formula & space group & case & theory & result \\
\hline
monoclinic HfRe2N6(001) slab & C2/m, no. 12 & - & r2SCAN+rVV10 & E_vac − E_VBM (semilocal DFT) 6.43 eV; χ (semilocal DFT) 5.68 eV \\
tetragonal MgMnAl4Te8 & P-4, no. 81 & - & r2SCAN meta-GGA & volume 33 Å^3/atom \\
orthorhombic YGe & Pnma, no. 62 & - & DFT (PBEsol) & average energy of a set of vacancies 2.07 eV \\
InGa3N4 & Pmc21 & - & r2SCAN meta-GGA & ρ_calc 6.38 g/cm^3; E_compound − E_competing phases 30 meV per atom; atomization energy per atom 4.22 eV/atom \\
SbSF & Pna21 & neutral Sb vacancy & r2SCAN+rVV10 & total magnetic moment change ΔM upon vacancy formation 0.00 μ_B \\
cubic Cs2AgYCl6 & Fm-3m, no. 225 & - & r2SCAN+rVV10 & ρ_calc 3.74 g/cm^3; E_compound − E_competing phases -16 meV per atom; atomization energy per atom 3.91 eV/atom \\
orthorhombic CrB (chromium monoboride) & Pnma, no. 62 & - & r2SCAN meta-GGA & largest atomic magnetic moment 1.07 μ_B; net magnetization 0.00 T; absolute DOS spin polarization at EF 0.00 %; FM stabilisation energy against the most favourable competing order -20 meV per magnetic atom \\
monoclinic Ba16Ga6O(101) slab & C2, no. 5 & - & RPBE & nitrogen adsorption energy calculated with the RPBE functional -0.87 eV \\